Computed values

We ran HSE06 on Li2MgCdBi2 (P-4m2) and found that its calculated Eg (direct) is 0.321 eV and its mh* (harmonic average over directions) is 0.058 m_e. When B4NP2As (Pmm2, #25) is calculated with LDA, the E_f is -0.3 eV atom⁻¹. We ran HSE06 on alpha-MnSO4 and found that its max. atomic spin moment ms is 4.235 μ_B. Experimentally, MnSO4 (Cmcm) has an ordered moment of 4.8 μB (orthorhombic, for Mn, 4.2 K). We ran PBEsol on TaCoPd6 (P-6m2, #187) (at the lattice parameters of TaNbPd6) and found that its magnetic moment is 0.3 Bohr magnetons per atom. When CrV2WN4 (P-6m2) (+3% uniaxial strain along [0001]) is calculated with PBEsol, the calculated band gap is 0.0 eV. We ran MS-B86bl on Fe10CoPt (P-1, #2) and found that its average DOS within approximately ±0.4 eV of the Fermi level is 0.573 states/eV per atom, its spin polarization around the Fermi energy is -28.85 % and its max. atomic spin moment ms is 2.760 μ_B. When Hf3W (Immm, #71) is calculated with PBEsol, the vt (polycrystal) is 1.969 km/s and the elastic Debye temperature θD is 242.2 K. When NaClF6 (R-3) is calculated with PET-MAD-S 1.6+D3(BJ) (machine-learned potential), the arithmetic mean of the Voigt and Reuss shear moduli is 7.68 GPa, the VRH-averaged elastic modulus E is 20.98 GPa, the second-order elastic constant C11 is 28.68 GPa, the second-order elastic constant C12 is 19.53 GPa, the second-order elastic constant C13 is 21.89 GPa and the second-order elastic constant C33 is 68.30 GPa. When MnCu2Ga (Fm-3m, #225) (initially in the Fm-3m phase) is calculated with rSCAN, the average DOS within approximately ±0.2 eV of the Fermi level is 0.301 states/eV per atom, the Fermi-surface average of vF is 8.413 10⁵ m/s, the spin polarization around the Fermi energy is -9.94 % and the max. atomic spin moment ms is 3.843 μ_B. When Ni2Ge (P4/nmm, #129) (+2% isotropic strain within the (001) plane) is calculated with MACE-MPA-0 (machine-learned potential), the volume is 13 Å³/atom. We ran PBEsol on ScFeC2 (Amm2) and found that its magnetic moment is 0.2 Bohr magnetons per atom. When Sc3YGaN5 (Imm2, #44) is calculated with PBEsol, the mh* (harmonic average over directions) is 0.419 m_e. We ran r2SCAN+D3(BJ) on C6H5FN2 (P-1) (at 1.5 GPa) and found that its volume is 9 Å³/atom. We ran r2SCAN on YGe2 (I41/amd) (-1% biaxial strain in the (001) plane) and found that its average DOS within approximately ±0.2 eV of the Fermi level is 0.331 states/eV per atom, its strain energy is 2.175 meV atom⁻¹ and its average in-plane stress (tensile positive) is -1.633 GPa. We ran WC on MnCrP2 (P6_3/mmc, #194) (at the lattice parameters of MnWP2) and found that its average DOS within approximately ±0.2 eV of the Fermi level is 0.686 states/eV per atom, its spin polarization around the Fermi energy is -12.24 % and its max. atomic spin moment ms is 1.871 μ_B. We ran HSE06 on Cs3RbLi2BiAs (P3m1, #156) (remark: doubtful: it relaxed to a cell whose proportions differ from the given one's by over 8%) and found that its calculated band gap is 0.2 eV. We ran LDA (VWN) on ZrTa2Fe3 (P4/mmm) and found that its average DOS within approximately ±0.2 eV of the Fermi level is 0.860 states/eV per atom, its spin polarization around the Fermi energy is 55.49 % and its max. atomic spin moment ms is 0.773 μ_B. We ran PBEsol on YBa2Au3O6 (P4/mmm) and found that its average DOS within approximately ±0.4 eV of the Fermi level is 0.087 states/eV per atom. We ran SCAN+rVV10 on TlNiInF6 (P312, #149) (at the lattice parameters of TlNiGaF6) and found that its magnetic moment is 0.2 Bohr magnetons per atom. We ran r2SCAN on Pd2Zn3 (P-3m1, #164) (+3% isotropic strain within the (0001) plane) and found that its volume is 17 Å³/atom. When Zn7Se5Te2 (R3m, #160) is calculated with MACE-MPA-0 (machine-learned potential) (remark: without LO-TO splitting), the highest phonon wavenumber at q = 0 (without LO–TO splitting) is 220 1/cm. When C5H3I2N (Fmm2, #42) (2 GPa) is calculated with r2SCAN+D4, the effective mass of electrons is 0.76 m_e. When Zr2CrWN4 (C2/m) (on the lattice of Zr2TiWN4) is calculated with PBEsol, the average DOS within approximately ±0.2 eV of the Fermi level is 0.458 states/eV per atom, the spin polarization around the Fermi energy is 26.88 % and the max. atomic spin moment ms is 2.267 μ_B. We ran r2SCAN on Sc2MnCuAl4 (Amm2, #38) and found that its average DOS within approximately ±0.2 eV of the Fermi level is 0.502 states/eV per atom, its spin polarization around the Fermi energy is -37.39 % and its max. atomic spin moment ms is 2.836 μ_B. When gupeiite (Fe3Si) is calculated with PBEsol, the average DOS within approximately ±0.2 eV of the Fermi level is 0.904 states/eV per atom, the Fermi-surface average of vF is 2.086 10⁵ m/s, the spin polarization around the Fermi energy is 13.19 % and the max. atomic spin moment ms is 2.484 μ_B. In the lab, it shows an ordered moment of 2.23 μB (DO3, for Fe, D site, 8 nearest Fe neighbours, neutron diffraction). When CoPSe (P2_1/c, #14) (+1.2% isotropic strain within the (100) plane) is calculated with PBEsol, the strain energy is 4.728 meV atom⁻¹ and the average in-plane stress (tensile positive) is 4.366 GPa. When Ru2Ge (P6_3/mmc, #194) is calculated with r2SCAN, the calculated band gap is 0.0 eV. We ran M06-SX on Zn2ScPd3 (P4/mmm) and found that its average DOS within approximately ±0.2 eV of the Fermi level is 0.223 states/eV per atom. We ran r2SCAN on ordered In2.5Al0.5N2P (P3m1, #156) and found that its volume is 18 Å³/atom. When RhCo6 (C2/m, #12) (+1.5% isotropic strain within the (001) plane) is calculated with TM, the average DOS within approximately ±0.2 eV of the Fermi level is 1.049 states/eV per atom, the spin polarization around the Fermi energy is -67.84 % and the max. atomic spin moment ms is 1.825 μ_B. We ran SG4 on Ba5Bi2OSe (P4/mmm) and found that its second-order elastic constant C13 is 19.01 GPa, its second-order elastic constant C33 is 65.46 GPa, its second-order elastic constant C44 is 15.68 GPa, its Poisson's ratio (Voigt–Reuss–Hill average) is 0.261, its aggregate compressional wave velocity VP is 3.204 km/s and its vt (polycrystal) is 1.822 km/s. We ran PET-OMat-S (machine-learned potential) on KYFeCl6 (P312, #149) and found that its arithmetic mean of the Voigt and Reuss shear moduli is 7.12 GPa, its VRH-averaged elastic modulus E is 18.54 GPa, its second-order elastic constant C11 is 34.51 GPa, its second-order elastic constant C12 is 14.33 GPa, its second-order elastic constant C13 is 10.13 GPa and its second-order elastic constant C33 is 15.48 GPa.